Calculated properties

r²SCAN predicts that an O vacancy near the interface of amorphous HfO2 on amorphous SiO2 (model 2) (5.3 Å into the amorphous SiO2 from interface 1, total charge 0, reaction: Si-Si + H2O → Si-OH + H-Si) (remark: one path at one site in one model; not checked against measurements) has an activation barrier in the forward direction of 0.98 eV, a back-reaction barrier, E_b,rev of 2.81 eV and a total-energy change from initial to final state of -1.83 eV.